compound & symmetry & system & method & electron affinity [eV] \\
\hline
CsRbCaCl4 & I4mm & (100)-oriented surface, d_slab = 5.3 Å & vdW-DF-C09 & 0.65 \\
Ba4N2HBr & R-3m & (11-20)-oriented surface, d_slab = 6.0 Å & r²SCAN & 1.26 \\